Simulation summary

compound & space group & case & functional & remark & result \\
\hline
Pt$_{3}$TeS$_{4}$Se & - & 2D form & LDA & doubtful & ionization potential (IP) 5.7 eV \\
V$_{3}$FeGaSe$_{8}$ & R3m & neutral selenium vacancy (Vac$_\text{Se}$) (next to 1 Fe and 2 V), 26-atom host supercell, chemical potentials taken from the elemental phases & r2SCAN+rVV10 & doubtful: it includes the strain energy of another functional's geometry & defect formation enthalpy ΔH$_{f}$ 1.9 eV \\
Fe$_{6}$AlGe & P4/mmm & substitutional arsenic impurity at the germanium site (As$_\text{Ge}$), sublattice concentration 1/4 & BEEF-vdW & doubtful: it includes the strain energy of another functional's geometry & energy of substitution 0.4 eV \\
Co$_{3}$Pd$_{3}$HfGe$_{4}$ & Pm & - & HISS & - & average volume per atom 14 Å³/atom \\
MgCu$_{2}$V$_{2}$O$_{8}$ & C2/m & - & PBEsol & not the ground state & electronic density of states near the Fermi level (within about 0.4 eV) 0.200 states/eV per atom; spin polarization near the Fermi level -51.82 %; largest atomic spin magnetic moment 0.519 Bohr magnetons \\
Rb$_{2}$ZnAsH & P2$_{1}$/m & neutral rubidium vacancy (V$_\text{Rb}$) (17-fold site), 30-atom host supercell, chemical potentials taken from the elemental phases & PBEsol & - & defect formation enthalpy ΔH$_{f}$ 2.1 eV \\
Mo$_{3}$Ir & Pm-3n & substitutional gallium impurity at the iridium site (Ga$_\text{Ir}$), sublattice concentration 1/8 & vdW-DF & - & electronic density of states near the Fermi level (within about 0.4 eV) 1.022 states/eV per atom \\
Zr8C2SO & C2/m & - & HSE06 & - & electronic density of states near the Fermi level (within about 0.4 eV) 0.534 states/eV per atom \\
MgRuAs & P-62m & - & PET-MAD-S 1.6 (machine-learned potential) & - & average volume per atom 16 Å³/atom \\
MgLaPd$_{4}$In$_{2}$(11-20) surface & R-3m & thickness t = 4.5 Å & PBEsol & - & electronic density of states near the Fermi level (within about 0.2 eV) 0.433 states/eV per atom \\
In$_{4}$Sb$_{4}$SeS$_{3}$ & Cm & - & r2SCAN+D3(BJ) & - & heat of formation -0.5 eV/atom \\
Pb$_{5}$Sn$_{2}$S$_{7}$(010) surface & P-1 & thickness t = 13.0 Å & PBEsol & - & ionization potential (IP) 4.4 eV \\
K$_{2}$LaReN$_{4}$ & I-4 & - & HSE06 & - & heat of formation -0.6 eV/atom \\
SrScP & - & (100) thin film, ~10 Å thick, indexed on the ordered crystal's axes, outermost Sc replaced by Y & HSE12s+SOC & - & computed bandgap 0.0 eV \\
CaPdNi2 & R-3m & neutral Pd vacancy (6-fold site), 36-atom cell & r2SCAN & - & electronic density of states near the Fermi level (within about 0.4 eV) 0.695 states/eV per atom; spin polarization near the Fermi level -52.89 %; net spin magnetic moment per cell 9.304 Bohr magnetons; largest atomic spin magnetic moment 0.629 Bohr magnetons \\
Pt$_{5}$Sn$_{2}$ & P4/mmm & substitutional bismuth impurity at the tin site (Bi$_\text{Sn}$) (12-fold site), dopant: Bi, 12.5% & r2SCAN & - & lattice parameter along the a axis 4.035 Å; c lattice constant 7.626 Å; average bond length at the dopant site (12 nearest neighbors) 2.895 Å; per-atom volume change ΔV/V$_{0}$ 1.027 % \\
AgCu3 & P4/mmm & (110) surface, 5.7 Å film & PBEsol & - & electronic density of states near the Fermi level (within about 0.2 eV) 0.361 states/eV per atom \\
RuSn$_{2}$ & I4/mcm & - & MS-B86bl & - & computed bandgap 0.0 eV \\
La$_{2}$Ag$_{3}$GaAl$_{4}$ & P-4m2 & substitutional lead impurity at the gallium site (Pb$_\text{Ga}$), sublattice concentration 1/4 & PBEsol & - & electronic density of states near the Fermi level (within about 0.4 eV) 0.460 states/eV per atom \\
Zr$_{4}$ZnIn(110) surface & C2/m & thickness t = 14.5 Å & r2SCAN & - & surface formation energy 1.6 J m⁻² \\
Ra$_{2}$TeF$_{2}$ & I4/mmm & substitutional antimony impurity at the tellurium site (Sb$_\text{Te}$), sublattice concentration 1/5 & r2SCAN+D3(BJ)-ATM & doubtful: the cell's symmetry or starting geometry may have kept it from a lower structure & energy of substitution 2.7 eV \\
YSc$_{2}$InN$_{4}$ & Cmmm & neutral interstitial oxygen atom (O$_\text{i}$), 32-atom host supercell & LDA & - & computed widest DOS gap near the Fermi level E$_{F}$ 0.869 eV; computed HOMO-LUMO energy gap ΔE$_{HL}$ 0.869 eV \\
chalcopyrite MgSiP$_{2}$ & I-42d & substitutional beryllium impurity at the magnesium site (Be$_\text{Mg}$), sublattice concentration 1/10 & PET-OMat-S (machine-learned potential) & - & energy of substitution 0.8 eV \\
CrAuF6 & R-3 & neutral Cr vacancy, 32-atom cell, from the pure elements & r2SCAN+rVV10 & - & defect formation enthalpy ΔH$_{f}$ 10.4 eV \\